First-principles data

At the r2SCAN level, the (110) surface of Mg2GaSbN4 in Pmn21 shows a surface energy of 1.44 J/m². According to r2SCAN+rVV10, the (120) surface of CdBeSe2 in Pna21 has a surface energy of 0.52 J/m². At the r2SCAN+rVV10 level, the (301) surface of BiSb₃Se₆ in P2₁/m, No. 11 shows a surface energy of 0.29 J/m². According to PBEsol, the (010) surface of CoLa₄Sn in C2/m, No. 12 (no spin) has a surface energy of 0.80 J/m².